{"formula": "hydroxylated α-cristobalite SiO₂(101) (single silanols, 4.9 OH/nm²)", "case": "reaction O-TiBr3* + H2O → O-TiBr2(OH)* + HBr (co-reactant's ligand exchange; following O-H* + TiBr4 → O-TiBr3* + HBr; the grafted Ti is bonded to one O of the surface), 1.63 nm² supercell", "xc": "transition-state theory on RPBE//r2SCAN+rVV10", "remark": "r2SCAN+rVV10 missed its lab check on barriers", "log10 reaction rate (s⁻¹ per free site, from the gas, 1 Torr, 100 °C)": -5.1, "log10 reaction rate (s⁻¹ per free site, from the gas, 1 Torr, 200 °C)": -3.9, "log10 reaction rate (s⁻¹ per free site, from the gas, 1 Torr, 300 °C)": -3.2, "log10 reaction rate (s⁻¹ per free site, from the gas, 1 Torr, 400 °C)": -2.6, "log10 k for the surface reaction of the adsorbed reactant (k in s⁻¹, 100 °C)": 3.5, "log10 k for the surface reaction of the adsorbed reactant (k in s⁻¹, 200 °C)": 5.3}